According to DFT-r2SCAN, an In atom (bonded to 6 O; 3.91 Å from the defect) at interstitial H (charge -1; as H on metal; nearest metals In at 1.9 Å, In at 2.1 Å, In at 2.9 Å, In at 3.2 Å and In at 3.7 Å) in a-In–Ga–Zn–O with cation ratio In:Ga:Zn = 3:1:1 (remark: such values missed their lab check, which had only other elements; a learned potential made the glass; usually not the lowest form at this charge; includes a lasting rearrangement of the glass; the sign means little, as η is near 1) has a quadrupole coupling constant C_Q of ¹¹⁵In of 136 MHz and an electric field gradient asymmetry parameter of 0.95.

At the HSE06 on r2SCAN geometries level, an In atom (bonded to 5 O; to 6 O without the defect; 2.47 Å from the defect) at an O vacancy (charge +2; the missing O was bonded to 2 In and 2 Zn; nearest metals Zn at 2.3 Å, In at 2.5 Å, In at 2.7 Å, Zn at 3.1 Å and Zn at 3.2 Å) in a-In-Zn-O (cation ratio In:Zn = 1:1) (remark: such values missed their lab check, which had only other elements; a learned potential made the glass) shows a quadrupole coupling constant C_Q of ¹¹⁵In of -238 MHz.

According to HSE06 on r2SCAN geometries, an In atom (bonded to 6 O; 2.52 Å from the defect) at an O vacancy holding two H (charge +2; as one H on metal and a hydroxyl; the missing O was bonded to 4 In; nearest metals In at 2.1 Å, In at 2.2 Å, In at 2.3 Å, In at 2.3 Å and In at 3.4 Å) in a-In–Ga–Zn–O with cation ratio In:Ga:Zn = 10:1:1 (remark: such values missed their lab check, which had only other elements; a learned potential made the glass) has a quadrupole coupling constant C_Q of ¹¹⁵In of 285 MHz.

At the DFT-r2SCAN level, an In atom (bonded to 5 O; 3.88 Å from the defect) at interstitial H (charge -1; as H on metal; nearest metals Ga at 1.6 Å, Ga at 2.0 Å, Ga at 2.4 Å, In at 3.1 Å and Ga at 3.2 Å) in amorphous In-Ga oxide (In:Ga = 1:5) (remark: such values missed their lab check, which had only other elements; a learned potential made the glass; usually not the lowest form at this charge) shows a quadrupole coupling constant C_Q of ¹¹⁵In of 168 MHz and an electric field gradient asymmetry parameter of 0.62.

At the LAK on r2SCAN geometries level, an In atom (bonded to 6 O at 2.10 to 2.35 Å) in a-In–Ga–Zn–O with cation ratio In:Ga:Zn = 2:2:1 (non-defective cell, melt-quench realization 8) (remark: such values missed their lab check, which had only other elements; a learned potential made the glass) shows a quadrupole coupling constant C_Q of ¹¹⁵In of -131 MHz.

At the LAK on r2SCAN geometries level, an In atom (bonded to 5 O; 3.72 Å from the defect) at an O vacancy (charge 0; the missing O was bonded to 1 In and 2 Ga; nearest metals Ga at 1.5 Å, Ga at 1.7 Å, In at 2.4 Å, In at 3.2 Å and Ga at 3.6 Å) in a-InGaZnO4 model prepared by cooling at 3 K/ps (remark: such values missed their lab check, which had only other elements; a learned potential made the glass; the sign means little, as η is near 1) shows a quadrupole coupling constant C_Q of ¹¹⁵In of 236 MHz.

At the HSE06 on r2SCAN geometries level, an In atom (bonded to 4 O; to 5 O without the defect; 2.56 Å from the defect) at an O vacancy holding one H (charge +1; as H on metal; the missing O was bonded to 3 In and 1 Ga; nearest metals Ga at 2.1 Å, In at 2.2 Å, In at 2.3 Å, In at 2.6 Å and Zn at 3.6 Å) in a-In–Ga–Zn–O with cation ratio In:Ga:Zn = 3:2:1 (remark: such values missed their lab check, which had only other elements; a learned potential made the glass) shows a quadrupole coupling constant C_Q of ¹¹⁵In of 307 MHz.

At the HSE06 on r2SCAN geometries level, an In atom (bonded to 6 O; 3.59 Å from the defect) at interstitial H (charge -1; as a hydroxyl; nearest metals Ga at 2.5 Å, Ga at 2.6 Å, Ga at 2.6 Å, In at 2.7 Å and Ga at 3.4 Å) in a-In–Ga–Zn–O with cation ratio In:Ga:Zn = 1:2:1 (remark: such values missed their lab check, which had only other elements; a learned potential made the glass; metals trap two of the electrons, and in HSE06 such forms are almost never as stable as charge +1; includes a lasting rearrangement of the glass) shows a quadrupole coupling constant C_Q of ¹¹⁵In of 190 MHz.